{"compound": "amorphous InGaZnO_x (In/Ga/Zn molar ratio 4/1/1)", "system": "In atom (bonded to 6 O; 3.95 Å from the defect) at an O vacancy (charge +2; the missing O was bonded to 2 In and 1 Ga; nearest metals In at 2.5 Å, Ga at 2.6 Å, In at 2.6 Å, In at 3.2 Å and In at 3.5 Å)", "method": "LAK on r2SCAN geometries", "remark": "such values missed their lab check, which had only other elements; a learned potential made the glass", "¹¹⁵In quadrupolar coupling constant C_Q [MHz]": 269}
{"compound": "Ga_Si near the SiO2/GaN polar-face interfaces", "system": "2.0 Å into the amorphous SiO2 from interface 1, the Ga face, (0001), of GaN against SiO2, at a site bonded to 4 O, Fermi level at the VBM of GaN, against α-Ga and Si", "method": "HSE06", "remark": "one site in one model; a hybrid's energy for a metal is a doubtful reference; not checked against measurements", "E^f (q = +1) [eV]": 4.87, "E^f (q = 0) [eV]": 5.34, "E^f (q = -1) [eV]": 6.30}
{"compound": "gas-phase ion-pair formation e⁻ + Co(CO)2(NO)(NMe3) → Co(CO)(NO)(NMe3)⁻ + CO⁺ + e⁻", "method": "PBE0-D3(BJ)//ωB97X-D3(BJ)", "remark": "not checked against measurements", "thermochemical threshold at 0 K [eV]": 14.86}
{"compound": "W(110) with O occupying threefold hollows at half-monolayer coverage, (2×1)", "system": "band of the rock of CH3 bonded to Si (the highest in wavenumber of 3 such; 3 modes per cell) at the reacting site after the step SiMe3(NMe2) → SiMe3* + NMe2*, simulation cell of 1.1 nm²", "method": "rev-vdW-DF2", "remark": "such values missed their lab check in r2SCAN+rVV10; the product may have lower forms", "ω_harm (intensity-weighted mean) [cm^-1]": 830}
{"compound": "diamond cubic elemental silicon", "space_group": "Fd-3m, #227", "system": "B_Si-Si_i complex, net spin moment: 0 μB for charge +1, 1 μB for charge 0", "method": "DD-r2SCAN", "remark": "one charge is never the lowest (negative U); such values missed their lab check", "vertical defect-to-conduction-band transition energy, initial charge 0 [eV]": 0.94, "photon energy of vertical emission on hole capture at charge 0, if radiative [eV]": 0.21}
{"compound": "amorphous In-Zn-O with In:Zn = 1:2", "system": "In atom (with a share of the trapped electrons; neighbours O at 2.16, 2.17, 2.22 and 2.34 Å; nearest metal Zn at 2.80 Å; 1.85 Å from the defect) at an O vacancy holding one H (charge -1; as H on metal; the missing O was bonded to 2 In and 2 Zn; nearest metals In at 1.9 Å, Zn at 2.1 Å, Zn at 2.1 Å, In at 2.2 Å and Zn at 3.5 Å)", "method": "r2SCAN", "remark": "not checked against measurements; a learned potential made the glass; it may ionize in a larger cell; metals trap two of the electrons, and in HSE06 such forms are almost never as stable as charge +1; without the cell's charged background, about 0.2 eV higher per unit of positive charge; with the core hole its sign may differ", "initial-state In 1s core-level binding energy shift relative to the In average in the defect-free film [eV]": 0.09, "defect-induced initial-state shift in the In 1s binding energy of the same atom [eV]": 0.28}
{"compound": "4H-SiC", "space_group": "P63mc", "system": "C on Si's site next to Cl on C's site, 4H polytype, charge +2, spin 1/2, on the hexagonal site of Si and the quasi-cubic site of C, about Cs symmetry, nucleus: C with 4 Si at 1.88 to 1.89 Å, 4.35 Å from the atom with the most spin, mean of 2 alike", "method": "r2SCAN on HSE06 geometries", "remark": "in a test radical the isotropic part was over 25% off the all-electron value", "¹³C Fermi contact term a [MHz]": 22.9, "dipolar part of the ¹³C hyperfine interaction, (A∥ − A_iso)/2 [MHz]": 1.52}
{"compound": "amorphous InGaZnO_x (In/Ga/Zn molar ratio 1/4/1)", "system": "O atom (bonded to 2 Ga and 1 Zn; 3.99 Å from the defect) at an O vacancy holding one H (charge -1; as H on metal; the missing O was bonded to 1 In and 2 Ga; nearest metals Ga at 1.8 Å, Ga at 2.0 Å, In at 2.5 Å, Zn at 3.3 Å and Ga at 3.4 Å)", "method": "r2SCAN", "remark": "not checked against measurements; a learned potential made the glass; it may ionize in a larger cell; metals trap two of the electrons, and in HSE06 such forms are almost never as stable as charge +1; without the cell's charged background, about 0.2 eV higher per unit of positive charge; with the core hole its sign may differ", "initial-state O 1s core-level binding energy shift relative to the O average in the defect-free film [eV]": 0.11, "defect-induced initial-state shift in the O 1s binding energy of the same atom [eV]": 0.07}
{"compound": "Sn on B's site beside O on N's site in free-standing monolayer h-BN", "method": "rev-vdW-DF2", "remark": "depends on the cell's size; not checked against measurements", "binding energy of the complex (neutral defects, positive = bound) [eV]": 5.11}
{"compound": "Ag/Mo(110) (single adatom, 3% biaxial tensile strain)", "method": "transition-state theory on RPBE with r2SCAN+rVV10's prefactor", "remark": "not checked against measurements", "per-path rate constant for hopping in the lowest-barrier direction at 25 °C [s⁻¹]": 2.5e+09, "per-path rate constant for hopping in the lowest-barrier direction at 100 °C [s⁻¹]": 7.4e+09, "per-path rate constant for hopping in the lowest-barrier direction at 250 °C [s⁻¹]": 2.6e+10}
{"compound": "a Ga dangling bond (backed by three N) near the interface of Si3N4 on the polar faces of GaN", "system": "0.6 Å into the GaN from interface 1, the Ga face, (0001), of GaN against Si3N4, total charge 0, reaction: Ga• + HF → Ga-F + H", "method": "HSE06", "remark": "one path at one site in one model; the released atom ends up bonded, not free; an end point may not be fully relaxed; the start is hardly a minimum; the climb out of an intermediate well exceeds this barrier; more than one step, with one saddle converged; not checked against measurements", "Ea,fwd [eV]": 0.02}
{"compound": "F-terminated α-Al2O3(0001) with a bridging F coverage of 15.3 nm⁻²", "system": "C atom (in CH2; bonded to 2 H, and to F and Al of the surface) of reacted CH2 (turned into CH2F (with F from the slab, on Al)), at a coverage of 0.73/nm²", "method": "r2SCAN on r2SCAN+rVV10 geometries", "remark": "other products may be lower", "ground-state partial charge on C from Bader analysis [e]": -0.26, "q_Bader(C) with the core hole (hole charge included) [e]": -0.75, "gain in QTAIM electron population of the adsorbate due to the core hole (exaggerates the charge transfer)": 0.61}
{"compound": "the gas-phase protolysis Ga(CH3)2Cl + HCl → Ga(CH3)Cl2 + CH4", "method": "transition-state theory with Eckart tunneling on CCSD(T)//ωB97X-D3(BJ)", "remark": "the same calculation in ωB97M-V missed its lab check on rates; its basis overbinds saddles with such heavy atoms, so the barrier is probably too low", "log10 rate constant (cm3 molecule-1 s-1, 100 °C, high-P limit)": -19.4, "log10 rate constant (cm3 molecule-1 s-1, 200 °C, high-P limit)": -18.1, "log10 rate constant (cm3 molecule-1 s-1, 300 °C, high-P limit)": -17.2, "log10 rate constant (cm3 molecule-1 s-1, 400 °C, high-P limit)": -16.5}
{"compound": "clean β-Si3N4(0001) surface", "system": "C atom (bonded to 3 H and C; 2.3 Å above the adsorbate-free surface's top heavy atom) of intact adsorbed SiH2(NHtBu)2, at a coverage of 0.67/nm²", "method": "PBEsol ΔSCF on r2SCAN+rVV10 geometries", "remark": "its lab check passed, but had no case like this; the surface is metastable, as it has a lower form; partly dissociated, with a bond stretched by over 18%; at best metastable, as a reacted form is lower", "C 1s core-level binding energy (CLBE, from the surface's pre-adsorption vacuum level, aligned to one measured peak) [eV]": 289.66}
{"compound": "oxidation of the Si-Si bond of Si(OH)-Si by H2O2 with HF in water, at a corner of a ten-atom silicon cage capped with H as on a (111) face (cluster model)", "system": "stepwise oxidation by 1 molar preassociated etchant with 3 added explicit waters", "method": "ωB97M-V/SMD//B3LYP-D4", "remark": "this method missed its lab check", "free energy of activation ΔG_act (25 °C, max. rise from reactants or any prior minimum) [kJ mol⁻¹]": 103.3, "base-10 logarithm of the per-bond Eyring rate in s⁻¹ at 25 °C and a pre-associated etchant concentration of 1 mol L⁻¹": -5.3}
{"compound": "hafnium disilicide (HfSi2)", "space_group": "Cmcm, #63", "system": "freestanding (110) thin film (t = 1.89 nm), 32 atomic planes thick, silicon outermost on each side, initially 0.38 Å from the silicon plane beneath, conduction along [001] at 300 K", "method": "RPBE on rescaled r2SCAN geometries", "remark": "not checked against measurements", "ballistic conductance per unit width [G₀/nm]": 6.01, "area-specific ballistic conductance G_bal/A [×10¹⁵ S/m²]": 0.243, "(G_bal/A)/(G_bal/A)_bulk": 0.567, "conductivity normalised by its bulk value at the same constant τ": 0.289}
{"compound": "the aqueous cleavage of the Si-N bond of SiF3-N(CH3)SiH3 (a cluster model of SiCN) by HF", "system": "3 further explicit waters, etchant at 1 mol/L, associative path", "method": "ωB97M-V/C-PCM//B3LYP-D4", "remark": "this method missed its lab check; the change with temperature is unreliable; ωB97M-V's Si-N barriers are far below those from measured etch rates", "base-10 logarithm of the per-bond Eyring rate in s⁻¹ at 80 °C and an etchant concentration of 1 mol L⁻¹": 4.5}
{"compound": "GaN(0001), with three F for every four top Ga atoms", "system": "etch step *GaF + *N + HF(g) + HF(g) → *GaF-F + *N-H + HF(g), where F is shared with Ga (HF splitting its H-F bond over GaF and N, with a second HF as the proton's relay), at a site where one N atom starts bonded to Ga at 1.95, Ga at 1.97, Ga at 1.98, Ga at 1.99 Å, 1.05 nm² cell", "method": "r2SCAN+rVV10", "remark": "not checked against measurements; other bonds change too; the polar slab has an unscreened field", "energy of the separated products relative to the separated reactants [eV]": -0.96}
{"compound": "baddeleyite (zirconium(IV) oxide)", "system": "C_O-Ti_Zr complex, charge -1, spin 1/2, on the O site with 4 Zr at a mean 2.21 Å, about C1 symmetry, nucleus: Zr with 6 O at 2.04 to 2.30 Å and 1 C at 2.35 Å, 2.35 Å from the atom with the most spin", "method": "r2SCAN on HSE06 geometries", "remark": "this charge is never the stable one", "Voronoi spin population of the atom [electrons]": 0.082}
{"compound": "niobium disilicide (NbSi2)", "space_group": "P6222, #180", "system": "Co diffusion via vacancies, on the Nb sublattice, in a pair with one Nb vacancy", "method": "optB86b-vdW on r2SCAN geometries", "remark": "the same calculation in r2SCAN missed its lab check; an upper bound", "Q at fixed vacancy concentration [eV]": 4.25}
{"compound": "uncovered, distorted (100) face of TaN in its cubic phase", "system": "surface Ta atom (bonded to 5 N, and to Cl of the adsorbate; 0.7 Å below the adsorbate-free surface's top heavy atom; one of 2 alike) beside intact adsorbed TaCl5, at a coverage of 0.65/nm²", "method": "r2SCAN ΔSCF on r2SCAN+rVV10 geometries", "remark": "its lab check passed, but had no case like this; the thin slab distorts; the surface is metastable, as it has a lower form; the slab is probably too thin, so it may be 0.4 eV off", "ΔBE(Ta 4f7/2) vs. the substrate peak [eV]": 0.08, "Ta 4f7/2 XPS shift due to initial-state effects, measured from the substrate's own peak [eV]": -0.04, "Ta 4f7/2 XPS shift due to final-state effects, measured from the substrate's own peak [eV]": 0.12}
{"compound": "pristine (001) facet of m-HfO2", "system": "surface Hf atom (bonded to 5 O and H, and to C of the adsorbate; 0.8 Å below the adsorbate-free surface's top heavy atom) beside intact adsorbed AlEt3, at a coverage of 0.95/nm²", "method": "HSE06 ΔSCF on r2SCAN+rVV10 geometries", "remark": "its lab check passed, but had no case like this; the surface is metastable, as it has a lower form; at best metastable, as a reacted form is lower; less sure for a transition metal in a compound", "ΔBE(Hf 4f7/2) vs. the substrate peak [eV]": 0.10}
{"compound": "low-density amorphous InGaZnO4 (5.53 g/cm³)", "system": "O atom (neighbours Ga at 1.83 Å (which has 4 O), In at 2.16 Å (5 O), In at 2.33 Å (6 O), In at 2.44 Å (5 O); 3.4 Å from the defect) at an O vacancy with one H 2.1 Å away (charge 0; as H on metal; the missing O was bonded to 2 In and 1 Zn; the metals nearest to the vacant site are In at 2.1 Å, In at 2.1 Å, Zn at 2.4 Å, Zn at 3.6 Å and Zn at 3.6 Å)", "method": "r2SCAN", "remark": "not checked against measurements; a learned potential made the glass; the structure isn't a minimum in HSE06; it may ionize in a larger cell; this form is never the stable one in HSE06", "¹⁷O a_iso [MHz]": -47.3, "principal ¹⁷O hyperfine coupling constant of smallest magnitude [MHz]": -41.8, "¹⁷O HFC tensor principal value of intermediate magnitude [MHz]": -42.0, "largest-magnitude principal component of the oxygen-17 hyperfine interaction [MHz]": -58.1}
{"compound": "amorphous In-Zn-O with In:Zn = 2:1", "system": "O atom (neighbours Zn at 1.93 Å (which has 4 O), Zn at 2.12 Å (4 O), In at 2.12 Å (5 O), In at 2.24 Å (6 O)), pristine, quenched model 6, 1 eV broadening, energies calibrated against the measured ZnO peak", "method": "LAK with a full core hole on r2SCAN geometries", "remark": "not checked against measurements; a learned potential made the glass", "X-ray absorption cross-section σ at O K-edge peak 1 of 2 [Mb]": 1.11, "X-ray absorption cross-section σ at the 2nd of 2 O K-edge peaks [Mb]": 0.79}